Simulation summary

When the reaction O-Ti(C5H5)(NMe2)2* + NH3 → O-Ti(C5H5)(NH2)(NMe2)* + HNMe2 (co-reactant's ligand exchange; following O-H* + TiCp(NMe2)3 → O-Ti(C5H5)(NMe2)2* + HNMe2; the grafted Ti is bonded to one O of the surface) on hydroxylated α-cristobalite SiO2(101) (single silanols, 4.9 OH/nm²) (lateral cell size 1.63 nm²) is calculated with rev-vdW-DF2//r2SCAN+rVV10 (remark: not checked against measurements), the adsorption energy before reaction (negative if bound) is -0.72 eV, the reaction energy (from the separated reactants to the separated products) is 0.23 eV, the reaction energy (from the separated reactants to the separated products, at the best site found) is -0.05 eV, the reaction energy (from the separated reactants to the adsorbed products, before desorption) is -0.01 eV and the desorption energy of the gaseous product is 0.25 eV.
When the etch step (*N)2Si(OH)2 + H2O(g) → (*N)Si(OH)3 + *NH (H2O breaking the Si-N back bond; once the site has reacted with 1 H2O; the site also has a dative bond to *NH2) on β-phase Si3N4 (0001) surface functionalized with OH at 6.0 groups/nm² and NH at 6.0 groups/nm² (1.50 nm² slab model) is calculated with rev-vdW-DF2//r2SCAN+rVV10 (remark: not checked against measurements; the surface is metastable, as it has a lower form), the adsorption energy before reaction (negative if bound) is -0.72 eV.
When the etch step (*Ge)3GeCl + HCl(g) → (*Ge)2GeCl2 + *GeH (HCl breaking the Ge-Ge back bond) on H-terminated Ge(111) (one H per surface Ge atom) (1.25 nm² slab model) is calculated with r2SCAN+rVV10 (remark: not checked against measurements), the adsorption energy before reaction (negative if bound) is -0.23 eV and the reaction energy (from the separated reactants to the product) is 0.47 eV.
We ran HSE06-D3(BJ)//r2SCAN+rVV10 with a ωB97M-V cluster correction on the etch step (*Si)2(*SiI)SiI + H2O(g) → (*Si)2(*SiI)Si(OH) + HI(g) (H2O replacing I) on Si(100)-(2×1):I with one I per dimer atom (1.18 nm² slab model) (remark: not checked against measurements; includes the strain of a crowded layer) and found that its adsorption energy before reaction (negative if bound) is -0.16 eV, its reaction energy (from the separated reactants to the separated products) is 0.11 eV, its reaction energy (from the separated reactants to the adsorbed products, before desorption) is -0.25 eV and its desorption energy of the gaseous product is 0.37 eV.